Calculated properties

With strained cells' stresses (r2SCAN+rVV10), we obtain for AuBa₂P (space group Fm3̄m, #225) (temperature: 600, bands: hse06, carriers: electrons, doping: 19) a P-wave modulus (AMSET input) of 78 GPa.

Calculations on Co₃FeW₂Ti₂CaNaAs₆ (space group Pm, #6) with HSE06 hybrid DFT yield a calculated band gap Eg of 0.92 eV.